Simulation summary

Formula	Space group	Case	Theory	Remark	Result
Nb2AuC	P63/mmc	+2% biaxial strain in the (11-20) plane	MS-B86bl	-	density of states N(E) averaged over approximately EF ± 0.2 eV 0.527 states/eV per atom
NiPtCoSi3	Pmm2	-	LDA	-	density of states N(E) averaged over approximately EF ± 0.2 eV 0.546 states/eV per atom
BiInHg2Sr	C2/m	-	BEEF-vdW	doubtful	density of states N(E) averaged over approximately EF ± 0.2 eV 0.253 states/eV per atom
Fe2I5Br	Cm	at the lattice parameters of Ir2I5Br	HSE06	-	calculated band gap 1.21 eV
HfCo2NiO6	R3	-	TASK	-	max. atomic spin moment ms 2.967 μ_B
Cu2LuLaO6	R32	-	optB88-vdW	doubtful: it includes the strain energy of another functional's geometry	ΔEf -2.25 eV/atom
NiK3O2	P42/mnm	-2% (110) biaxial strain	PBEsol	-	lattice strain Δd/d0 of the (110) planes 0.983 %
LiNCO	Pm	-	rev-vdW-DF2	-	mean bond length between the Li site and its 2 nearest neighbours 2.104 angstrom